First-principles data

GeSSe (space group P3m1), sheet, 3 layers by r²SCAN+D3(BJ) (remark: doubtful) -> VBM depth below vacuum 6.3 eV
wurtzite CdS (space group P63mc), (10-10) surface, 3.6 Å film by PBE -> VBM depth below vacuum 5.7 eV [experiment: CdS (P63mc): ionisation energy 7.21 eV]
AgPb4O4Cl (space group P4/n, No. 85), 2D form, 1 layer by rev-vdW-DF2 -> VBM depth below vacuum 5.6 eV
ordered Cd0.5Zn0.5Te (11-20) surface (space group R3m, No. 160), 9.0 Å film by HSE06+D3(BJ) -> VBM depth below vacuum 5.8 eV
PbMgSeTe (11-20) surface (space group R3m, No. 160), 6.4 Å film by HSE06 -> VBM depth below vacuum 5.0 eV
PdPtCl4, 2D form by HSE06 -> VBM depth below vacuum 7.3 eV
WSSe (space group R3m, No. 160), 2D form, 3 layers by LDA (remark: doubtful) -> VBM depth below vacuum 4.1 eV
CsI (001) surface (space group Fm-3m, No. 225), 15.3 Å film by PBE -> VBM depth below vacuum 5.4 eV [experiment: CsI (Pm-3m): ionisation energy 6.4 eV (photoemission threshold)]
PbSnS2 (10-10) surface (space group R-3m, No. 166), 7.1 Å film by PBE -> VBM depth below vacuum 4.8 eV
NbN (110) surface (space group I41md, No. 109), 7.1 Å film by SCAN -> VBM depth below vacuum 2.8 eV
GeSc2SeTe3 (100) surface (space group Imm2, No. 44), 11.6 Å film by PBE -> VBM depth below vacuum 4.8 eV
rock salt NaBr (110) surface (space group Fm-3m, No. 225), 4.3 Å film by PBE -> VBM depth below vacuum 6.3 eV
zinc-blende SnC (space group F-43m), (110) surface, 7.1 Å film, hydrogen-capped by LDA -> VBM depth below vacuum 4.7 eV
YAlO3 (11-20) surface (space group R-3c, No. 167), 5.3 Å film by HSE06@PBE -> VBM depth below vacuum 7.6 eV
monoclinic HfO2 (010) surface, 7.8 Å film by HSE06 -> VBM depth below vacuum 4.7 eV
BAs (space group Fmm2, No. 42), 2D form, 4 layers by LDA -> VBM depth below vacuum 4.8 eV
α-NaFeO2-type KBiS2 (11-20) surface, 8.3 Å film by PBE -> VBM depth below vacuum 4.5 eV
ordered Sn0.5Ge0.5S0.5Te0.5 (010) surface (space group Cm, No. 8), 8.4 Å film by BLYP -> VBM depth below vacuum 4.5 eV
tetragonal ZrO2 (100) surface, 10.8 Å film by r2SCAN -> VBM depth below vacuum 6.0 eV
PbF2 (001) surface (space group P41212, No. 92), 6.0 Å film by HSE06@PBE -> VBM depth below vacuum 7.1 eV
BiSbSeTe2 (space group R3m, No. 160), 2D form, 1 layer by r²SCAN+D3(BJ) (remark: doubtful) -> VBM depth below vacuum 5.4 eV
InGa2P2Sb (11-20) surface (space group P3m1, No. 156), 6.1 Å film by PBEsol -> VBM depth below vacuum 5.0 eV
ilmenite NaBiO3 (space group R-3), (11-20) surface, 5.6 Å film by PBEsol -> VBM depth below vacuum 6.6 eV
MoSSe (space group C2/m, No. 12), 2D form, 1 layer by BLYP -> VBM depth below vacuum 5.3 eV